{"compound": "epsilon-TiH2", "space_group": "I4/mmm", "method": "DFT (r2SCAN)", "net moment [μB per atom]": 0.00}
{"compound": "Rb2CrVF6", "space_group": "P4/mmm", "method": "r2SCAN+U", "energy of formation [eV per atom]": -2.96}
{"compound": "Zn2VO4", "space_group": "Imma", "method": "DFT (PBE)", "shear modulus [GPa]": 53, "Young's modulus [GPa]": 143}
{"compound": "C8N4S6", "space_group": "P-1", "method": "r2SCAN+D4", "volume [Å³ per atom]": 17.5}